Computed values

cubic diamond (C), Mg_{C}-V_{C} pair, spin magnetic moments of 0 and 1 μB in charge states 0 and -1, respectively, metastable in charge state -1 | HSE (remark: may be a broken-symmetry spin state) | trap level Et − Ev (0/-): 2.38 eV | trap depth Ec − Et (0/-): 2.92 eV
luzonite Ga3AlAs4 (P-43m), interstitial Cl, an ordered alloy | DD-RSH-CAM (remark: a lower state may be missing; this method missed its lab check) | trap level Et − Ev (+/-): 1.01 eV | trap depth Ec − Et (+/-): 0.88 eV
c-In2O3, point defect Au_{In}, on In bonded to 6 O at 2.18 Å on average, magnetization 0 μB per cell at charge +2 and 1 μB per cell at charge +1 | HISS (remark: one charge is never the lowest (negative U); this method missed its lab check) | trap level Et − Ev (2+/+): 1.81 eV | trap depth Ec − Et (2+/+): 1.74 eV
one Ag interstitial in porous carbon-doped oxide (SiCOH) with a methyl-to-Si ratio of 2/3, ground-state site in each structural model, averaged over models | HSE06 on r2SCAN geometries (remark: not checked against measurements; the glass is a bond-switching model; this method may prefer other sites; inside a band) | trap level Et − Ev (2+/+): -0.36 eV
zinc-blende GaSb (F-43m), Sb on Ga's site, net spin 1 μB at charge +1 and 0 μB at charge 0 | HISS (remark: this method missed its lab check) | trap level Et − Ev (+/0): 0.84 eV | trap depth Ec − Et (+/0): 0.24 eV
α-AlF3 (R-3c), point defect Se_{F} | G₀W₀@r2SCAN + r2SCAN relaxation energies (remark: the host's gap may be too narrow; not converged with the cell's size; not checked against measurements) | trap level Et − Ev (+/0): 6.09 eV | trap level Et − Ev (0/-): 8.82 eV
4H-SiC (P63mc), vanadium (V, which isn't a vacancy) on Si's site next to a vacancy of C, on the hexagonal site of C and the hexagonal site of Si, net spin 0 μB at charge -1 and 1 μB at charge -2, in a metastable form at charge -2 | DD-r2SCAN | trap level Et − Ev (-/2-): 2.83 eV | trap depth Ec − Et (-/2-): 0.67 eV
cubic Sc2O3, vanadium-for-Sc substitution, Wyckoff 24d, CN = 6 (O), d_avg = 2.12 Å | r2SCAN with HSE06 band edges (remark: less sure for a partly filled d or f shell; the host's gap may be too narrow; this method missed its lab check) | trap level Et − Ev (2+/+): 2.11 eV | trap depth Ec − Et (2+/+): 3.58 eV | trap level Et − Ev (+/0): 2.81 eV | trap depth Ec − Et (+/0): 2.88 eV | trap level Et − Ev (0/-): 4.42 eV | trap depth Ec − Et (0/-): 1.27 eV
HfZrO4 (P21), point defect Se_{O}, ordered alloy, 2a site coordinated by 2 Zr, 1 Hf and 1 O at an average distance of 2.21 Å | r2SCAN with HSE06 band edges (remark: an unsure finite-size correction; the host's gap may be too narrow) | trap level Et − Ev (4+/2+): 1.27 eV | trap depth Ec − Et (4+/2+): 4.43 eV
GaN, Zn_{Ga}-F_{i} pair, minimum-energy configuration at every charge state | r²SCAN (remark: not checked against measurements) | trap level Et − Ev (0/-): 0.61 eV | rate of change with pressure of ET − EV for the (0/-1) level: -1 meV/GPa | pressure dependence of the (0/-1) level depth below EC, d(EC − ET)/dP: 36 meV/GPa
orthorhombic Sb2Se3 (Pnma), interstitial Mg | r2SCAN+rVV10 with HSE06 band edges (remark: a lower state may be missing) | trap level Et − Ev (2+/0): 1.02 eV | trap depth Ec − Et (2+/0): 0.40 eV
2H-MoSe2 (P63/mmc), Ca on Mo's site | DD-RSH-CAM | trap level Et − Ev (0/-): 0.26 eV | trap depth Ec − Et (0/-): 1.12 eV | trap level Et − Ev (-/2-): 0.94 eV | trap depth Ec − Et (-/2-): 0.45 eV
In3AlAs4 (P-43m), point defect Bi_{In}, chemically ordered alloy | HSE (remark: spin-orbit coupling matters here, and is left out) | trap level Et − Ev (+/0): 0.73 eV | trap depth Ec − Et (+/0): 0.31 eV
additional Au atom in carbon-doped oxide (SiCOH) with one methyl per Si atom, ground-state site in each structural model, averaged over models | DD-PBE0 on r2SCAN geometries (remark: not checked against measurements; the glass is a bond-switching model; this method may prefer other sites) | trap level Et − Ev (2+/+): 1.61 eV | trap level Et − Ev (+/0): 4.89 eV
hexagonal La2O3 (P-3m1), point defect Ge_{La}, spin magnetic moments of 1 and 0 μB in charge states 0 and -1, respectively, metastable in charge state 0 | r²SCAN (remark: one charge is never the lowest (negative U); this method missed its lab check) | trap level Et − Ev (0/-): 1.72 eV | trap depth Ec − Et (0/-): 2.51 eV
monoclinic HfO2 (P21/c), Nb_{Hf}-H_{i} pair, spin magnetic moments of 1 and 2 μB in charge states -1 and -2, respectively, metastable in charge state -1 | HISS (remark: the pair isn't bound at some charges; this method missed its lab check) | trap level Et − Ev (-/2-): 5.25 eV | trap depth Ec − Et (-/2-): 1.32 eV